crystal  space group  system  theory  result
ZrMoN$_{2}$  P31m  neutral Mo vacancy (VMo) (6-fold site), pure-element reservoirs, 36-atom supercell  PET-OMat-S (machine-learned potential)  energy of formation 2.5 eV
PtAu$_{3}$Ag$_{4}$  P-1  neutral Ag vacancy (VAg) (next to 6 Ag, 5 Au and 1 Pt), supercell of 32 atoms  HSE06 hybrid DFT  density of states N(E) averaged over approximately E$_{F}$ ± 0.4 eV 0.272 states/eV per atom
Sn2Ge2Si3  Cm  B substituting for Si (site 4 of 6), 1 in 18  r2SCAN meta-GGA  unit-cell edge length a 7.076 Å; b-axis lattice constant 4.086 Å; lattice constant c 23.69 Å; ⟨d⟩ from the doped site to its 4 NNs 2.167 Å; relative variation of the volume per atom -2.033 %
In5GaSb6  C2  -  r²SCAN+D4  V/N 34 Å³/atom